Formula, Symmetry, System, Theory, Result
AgAuAl2O4, P-6m2, -, N12, calculated Eg^dir 2.131 eV
Na3InCl6, R3, at 4 GPa, GGA-PBEsol, V/N 21.9 A^3/atom
Ru2Pd3Pt3, C222, -, GGA-PBEsol, optical reflectance for 589 nm light 76.63 %; real part of the complex refractive index at 589 nm 2.579; imaginary refractive index (589 nm) 5.597; real part of the complex refractive index at 193 nm 0.968; imaginary refractive index (193 nm) 1.635; frequency of the lowest Γ-point optical mode (negative values denote imaginary frequencies) 82.72 cm⁻¹
C5H3ClN2O2, P1, at 2 GPa, HSE06+D3(BJ), calculated band-gap energy 3.47 eV